First-principles data

When O$_2$(ad) → 2 O(ad) on Ir(111) (EtCp precoverage: 1.2 nm⁻²) (1.61 nm² of surface per periodic cell) is calculated with harmonic transition-state theory on optB88-vdW//rev-vdW-DF2 (remark: the same calculation in rev-vdW-DF2 missed its lab check on clean surfaces' barriers; any barrier to entering the layer is left out), the log₁₀ of the reaction probability per gas-surface collision at 300 °C, without blocking by the layer is 0.0.
We ran r2SCAN on PBEsol geometries on Zr$_2$Si in the amorphous state (structure obtained by quenching the liquid) (remark: a learned potential made the glass) and found that its approximate relative weight of Zr states in the projected DOS at E$_F$ is 95 % and its approximate relative weight of Si states in the projected DOS at E$_F$ is 5 %.
We ran r²SCAN on an O atom (bonded to 1 Ga and 2 Zn; 3.67 Å from the defect) at interstitial H (charge -1; as H on metal; nearest metals In at 1.7 Å, Ga at 2.7 Å, Zn at 3.0 Å, Zn at 3.3 Å and Ga at 3.5 Å) in a-InGaZnO$_4$ at a low density of 5.24 g/cm³ (remark: such values missed their lab check; a learned potential made the glass; usually not the lowest form at this charge) and found that its C_Q(¹⁷O) is -4.36 MHz and its η (EFG) is 0.88.
When an extra O atom in amorphous MoN (mean over cells, no tunneling) is calculated with RPBE + harmonic transition-state theory on rescaled r2SCAN geometries and vibrations (remark: not checked against measurements; a most stable site has a host atom moved to another place, and a lower one may have been missed; an unconverged hop may be higher; mostly host atoms move at a saddle, so the prefactor is poor; leaves out a cell with no converged saddle; for H in metallic glasses such barriers are mostly above the measured ones; a learned potential made the glass; may be off by several orders of magnitude), the log10 of the diffusion coefficient in m²/s at 25 °C is -43.2, the log10 of the diffusion coefficient in m²/s at 100 °C is -35.8 and the log10 of the diffusion coefficient in m²/s at 400 °C is -22.8.
When a Ga atom (neighbours O at 1.78, 1.80 and 1.86 Å; nearest metal Zn at 2.88 Å; 1.83 Å from the defect) at an O vacancy (charge +1; the missing O was bonded to 1 Ga and 3 Zn; nearest metals Ga at 1.8 Å, Zn at 1.9 Å, Zn at 2.1 Å, Zn at 2.6 Å and Ga at 3.1 Å) in a-InGaZnO (In:Ga:Zn = 1:3:6) is calculated with r²SCAN (remark: a learned potential made the glass; this form is never the stable one in HSE06), the spin-up minus spin-down s-electron count in the atomic PAW sphere is 0.030 electrons, the p-electron spin moment of the atom within its PAW sphere is 0.049 electrons and the spin-up minus spin-down d occupation in the atom's PAW sphere is 0.021 electrons.
When the reaction Ru(chd)(CO)3(g) + 3 [AlH(CH3)2]2(g) → RuAl6(s) + chd(g) + 3 CO(g) + 6 CH3(g) + 6 CH4(g) (chd: 1,3-cyclohexadiene) is calculated with RPBE//rev-vdW-DF2 (remark: this method missed its lab check, putting depositions too far uphill), the reaction energy without zero-point or thermal corrections is 7.62 eV, the reaction free energy ΔG(T = 200 °C, p$_i$ = 1 bar for each gas) is -0.05 eV, the reaction free energy ΔG(T = 300 °C, p$_i$ = 1 bar for each gas) is -1.56 eV and the reaction free energy ΔG(T = 400 °C, p$_i$ = 1 bar for each gas) is -3.04 eV.
We ran ωB97M-V//ωB97X-D3(BJ) on the gas-phase electron-impact dissociative ionization e + W(CO)$_4$(PF$_3$) → W(CO)$_3$(PF$_3$)⁺ + CO + 2e (remark: not checked against measurements; far from the other functionals) and found that its 0 K thermochemical threshold energy is 9.76 eV.
When an adatom of Au on free-standing monolayer 1T-SnS2 is calculated with dielectric-dependent range-separated hybrid r2SCAN (remark: depends on the cell's size; such values missed their lab check), the E(0/-) - E$_{VBM}$ is 3.07 eV, the E$_{CBM}$ - E(0/-) is 0.51 eV and the absolute (0/-1) transition level (vacuum level = 0) is -4.95 eV.
We ran PBEsol (partly with r2SCAN force constants) + T-matrix and Boltzmann transport on interstitial Li in BN in F-43m (charge +1, no free-carrier scattering) (remark: the same calculation in r2SCAN missed its lab check on dopants that give free carriers; the defect's scattering is probably a little low) and found that its κ$_L$ at 300 K with 1 × 10¹⁷ defects/cm³ is 868 W/m-K, its κ$_L$ at 300 K with 1 × 10¹⁸ defects/cm³ is 865 W/m-K, its phonon thermal conductivity at 300 K and a defect density of 1 × 10¹⁹ cm⁻³ is 832 W/m-K, its lattice thermal conductivity at 300 K for a defect concentration of 1 × 10²⁰ cm⁻³ is 652 W/m-K and its lattice thermal conductivity at 300 K for a defect concentration of 1 × 10²¹ cm⁻³ is 343 W/m-K.
When the gas-phase dissociative ionization e⁻ + BHMe → BH + CH3⁺ + 2 e⁻ is calculated with ωB97M-V//ωB97X-D3(BJ) (remark: not checked against measurements), the 0 K thermochemical threshold energy is 13.30 eV.
When BCl3 adsorbed on bare AlN(10-10) (coverage 1.08 per nm², reacted: split into BCl2 (on Al and N) and Cl (on Al), 1 B-Cl bond opened) is calculated with HSE06-D3//r2SCAN+rVV10 (remark: not checked against measurements; other products may be lower), the adsorption energy of the reacted state relative to the gas-phase molecule (negative if exothermic) is -4.14 eV.
When antipolar orthorhombic (Pbca) HfO2 with Ti on 3.12% of the cation sites (stress-free, one quasi-random Hf31TiO64 cell) is calculated with r2SCAN+rVV10, the effective coordination number (ECN) of Ti is 6.5, the d$_{mean}$(Ti), bond length is 2.045 Å, the effective coordination number (ECN) of Hf is 6.9, the d$_{mean}$(Hf), bond length is 2.133 Å, the effective coordination number (ECN) of O is 3.5 and the d$_{mean}$(O), bond length is 2.127 Å.
When W on In's site in bixbyite In2O3 in Ia-3 (C2-symmetric In site, charge +3) is calculated with r²SCAN, the W-O bond length (4 nearest O atoms) is 1.88 Å, the longitudinal force constant Φ$_L$(W–O) for the 4 O atoms nearest to W is 16.0 eV/Å², the interatomic distance r between W and its 5th–6th closest O atoms is 2.11 Å and the bond-stretching force constant k between W and its 5th through 6th closest O atoms is 2.1 eV/Å².
We ran LC-ωPBE-D3(BJ)/SMD//B3LYP-D4 on the aqueous cleavage of the Ge-F bond of [GeF5-F]²⁻ by acid hydrolysis with H3O⁺ (3 extra explicit H2O, [etchant] = 1 M, dissociative mechanism) (remark: this method missed its lab check; the change with temperature is unreliable) and found that its log10 of the per-bond transition state theory rate in s⁻¹ at 80 °C in 1 M etchant is 0.8 and its log10 of the per-bond transition state theory rate in s⁻¹ at 160 °C in 1 M etchant is 1.3.
When the band of the Si-O stretch of O bonded to Hf and Si (one mode per cell) at the reacting site after the step O-H* + SiMe2(NMe2)2 → O-SiMe2(NMe2)* + HNMe2 on hydroxylated monoclinic HfO2(-111), with 2.3 terminal OH and 2.3 bridging OH per nm² (1.3 nm² cell) is calculated with rev-vdW-DF2 (remark: such values missed their lab check in r2SCAN+rVV10; the product may have lower forms), the harmonic vibrational frequency is 916 cm^-1.
When an interstitial C solute at the asymmetric Σ75 CSL boundary (3 $\bar{4}$ 0)/(2 $\bar{1}$1 10) (misorientation angle 52.2°) in CsCl-structure NiAl (site no. 2 of 108 in order of increasing energy from a machine-learning potential, 0.81 solutes per nm²) is calculated with PBEsol + Landauer transport (remark: the same calculation in r2SCAN missed its lab check on pure metals' clean boundaries; may depend on the cell's size; may not be converged), the solute-induced increase in specific grain boundary resistance is 0.072 fΩ m², the ASR (area-specific resistance) is 0.761 fΩ m², the 1 − T̄ for electrons incident from the (3 $\bar{4}$ 0) grain (T̄ = mean transmission probability) is 43.8 %, the 1 − T̄ for electrons incident from the (2 $\bar{1}$1 10) grain (T̄ = mean transmission probability) is 44.2 % and the Landauer conductance divided by cross-sectional area is 0.5786 ×10¹⁵ S/m².
We ran RPBE on rescaled r2SCAN geometries on F at a vacancy trap on the Al sublattice of PtAl$_2$ intermetallic in Fm$\bar{3}$m, No. 225 (F with 2 Al neighbors, one Pt vacates its site to form the antisite Pt_Al, incl. vacancy formation, μ_F from F$_2$(g), μ_Al from pure Al) (remark: not checked against measurements) and found that its E$_{sol}$ (no ZPE) is -0.15 eV and its dissolution energy with r2SCAN zero-point correction is -0.13 eV.
We ran optB88-vdW//rev-vdW-DF2 on adsorbed Al(CH$_3$)Br$_2$ on Al/Sc-terminated Al$_3$Sc(111) (remark: the same calculation in rev-vdW-DF2 missed its lab check on binding energies; some starts fell apart, so it may be short-lived) and found that its Gibbs adsorption energy within the harmonic approximation at 200 °C and 10 Pa is -0.64 eV, its Gibbs adsorption energy within the harmonic approximation at 300 °C and 10 Pa is -0.38 eV and its Gibbs adsorption energy within the harmonic approximation at 400 °C and 10 Pa is -0.13 eV.
We ran r²SCAN on H at an interstitial site in amorphous In-Zn oxide (In:Zn = 2:1 at. ratio) (realization no. 2 of the 168-atom cell) (remark: a learned potential made the glass; not checked against measurements; the RPA puts such levels lower in energy; the trap may ionise in a larger cell) and found that its thermodynamic (+1/-1) level measured downwards from the conduction band minimum, with the site optimized separately for each charge state is -1.14 eV.
When the second transition state in the aqueous cleavage of the Si-H bond of Si(OH)F2-H by water (3 further explicit waters, in pure water, associative path; at this point: Si-H breaks and 3 H transfers) is calculated with B3LYP-D4/C-PCM, the Si–H distance to the leaving group is 1.695 Å and the imaginary frequency magnitude is 704 cm^-1.
We ran HISS on a peroxide center from intrinsic hole trapping (q = +2) in amorphous indium-gallium-zinc oxide with a metal atom ratio of 3:2:1 (on atoms at most a few Å from an O site at the VB maximum, starting In–O bond distances 2.01/2.04/2.11 Å) (remark: a learned potential made the glass; not checked against measurements, and a related check on crystals missed; one site in one model) and found that its E$_{CBM}$ - E(2+/0) is 1.85 eV and its E(2+/0) - E$_{VBM}$ is 1.50 eV.
We ran HSE06-D3(BJ)//r2SCAN+rVV10 on the reaction Si-H* + BCl3 → Si-Cl* + BHCl2 on Si(100)-(2×1), with one H on each dimer atom (1.18 nm² cell) (remark: not checked against measurements) and found that its energy of the adsorbed products relative to the separated reactants is -0.45 eV, its energy of the separated products relative to the separated reactants is -0.27 eV and its desorption energy of the gaseous by-product is 0.18 eV.
When a shorted capacitor of tetragonal (P4mm) PbTiO3 (001) between SrO-ended SrRuO3(001) electrodes (17 cation planes thick, ending in TiO2, cubic perovskite SrRuO3 strained to fit the film, abrupt single-domain model, with Sn in place of all the outermost cations at its top interface, polarized away from the top interface, at the interface that the polarization points away from) is calculated with r2SCAN+rVV10 (remark: not checked against measurements), the N$_{contacts}$/A for Sn(film)–Sr(electrode) is 26.6 per nm², the min. contact length (film Sn to electrode Sr) is 3.47 Å and the interatomic distance averaged over Sn(film)···Sr(electrode) contacts is 3.47 Å.
We ran r2SCAN+rVV10 on tetragonal (P42/nmc) HfO$_2$ co-doped with 12.5 at.% Y and 12.5 at.% Ta (cation basis) (stress-free, Hf$_{24}$Y$_4$Ta$_4$O$_{64}$ SQS supercell, one configuration) (remark: the tetragonal cell is distorted, and is tetragonal only on average) and found that its effective coordination number (ECN) of O is 3.2 and its d$_{mean}$(O), bond length is 2.130 Å.
When wurtzite AlN with Zn on 16.7% of the cation sites and Hf on 16.7% of the cation sites ((0001) film at 0% biaxial strain, one quasi-random Al32Zn8Hf8N48 cell, single domain) is calculated with r2SCAN+rVV10, the clamped-ion piezoelectric constant e33 is -0.59 C m⁻², the e33 (internal-strain contribution) is 2.70 C m⁻² and the C33 (clamped-ion) is 417 GPa.
We ran rev-vdW-DF2 on surface decomposition of SiClF$_2$* to SiClF* + F* on the Si termination of TaSi$_2$(10$\bar{1}$2) (remark: not checked against measurements) and found that its energy of reaction with all species adsorbed separately is 0.35 eV.
We ran r2SCAN-D4//ωB97X-D3(BJ) on the gas-phase reaction Ru(chd)(CO)2 + SiH3OH → RuH(OSiH3)(chd)(CO)2 (second reactant: a molecular model of a lone silanol, in its smallest model; surface modeled: silica; chd: 1,3-cyclohexadiene) (remark: not checked against measurements; the path may end in a higher isomer of the product) and found that its reaction enthalpy ΔH$_r$ (298 K) is -19.2 kJ mol⁻¹.
We ran optB88-vdW//rev-vdW-DF2 on the elementary step Co(CO)$_3$(NO)* + * → Co(CO)$_3$* + NO* on Co(0001) (remark: the same calculation in rev-vdW-DF2 missed its lab check; a ligand is bound by another atom than usual; it probably has a faster way to split) and found that its E$_{TS}$ − E$_{IS}$, with the adsorbed reactant as initial state is 0.23 eV.
When MgO with the sodium chloride structure (coherently strained (001) film, biaxial ε$_∥$ = -1%, I4/mmm symmetry, referred to pseudocubic axes with b ≥ a) is calculated with r2SCAN+rVV10 (remark: not checked against measurements), the a-axis length is 4.145 Å, the b lattice parameter is 4.145 Å, the cell length c is 4.212 Å and the V/f.u. is 18.09 Å³.
When single Na atom on freestanding monolayer 1H-MoTe$_2$ with a V_Mo defect is calculated with rev-vdW-DF2 on r2SCAN+rVV10 geometries (remark: the same calculation in r2SCAN+rVV10 missed its lab check), the binding energy at the global-minimum site with respect to the free atom, positive if bound is 1.77 eV, the E$_{TS}$ (through-sheet penetration, free atom = 0) is -0.46 eV, the ΔE at the most stable site, relative to an adatom on the defect-free sheet is -0.94 eV and the relative energy of the pass-through transition state (zero: adatom on pristine sheet) is 0.37 eV.
We ran HSE06 on r2SCAN geometries on an O atom (neighbours Ga at 1.90 Å (which has 4 O), Ga at 1.91 Å (3 O), Zn at 2.05 Å (4 O), Zn at 2.30 Å (5 O); 2.41 Å from the defect) at an O vacancy (charge +1; the missing O was bonded to 2 Ga and 1 Zn; nearest metals Ga at 1.6 Å, Ga at 1.8 Å, Zn at 2.5 Å, Ga at 3.0 Å and Zn at 3.3 Å) in amorphous gallium zinc oxide with an atomic Ga:Zn ratio of 1:1 (remark: not checked against measurements; a learned potential made the glass; this form is never the stable one in HSE06) and found that its isotropic ¹⁷O hyperfine constant a$_{iso}$ is -75.6 MHz, its ¹⁷O hyperfine principal value (smallest in magnitude) is -65.7 MHz, its ¹⁷O hyperfine principal value (intermediate in magnitude) is -66.2 MHz and its ¹⁷O hyperfine principal value (largest in magnitude) is -95.1 MHz.
When an O atom (bonded to 3 In and 1 Ga at 1.87 to 2.44 Å) in a-InGaZnO (In:Ga:Zn = 2:2:1) (quenched structure 4, no defects) is calculated with HSE06 on r2SCAN geometries (remark: such values missed their lab check; a learned potential made the glass), the C_Q(¹⁷O) is 2.77 MHz.